First-principles data

Compound  Symmetry  Functional  Shear modulus [GPa]  Young's modulus [GPa]
Ag1 In5 S4 Se4  F-43m, cubic  r²SCAN+rVV10  17  48
O16 Ru8 Sr3  P-1, triclinic  DFT-r2SCAN  45  119
B5 Sb1 Sc3  Cmcm, orthorhombic  DFT-r2SCAN  49  123
Sc1 Te2  P-3m1, trigonal  DFT (LDA)  8  23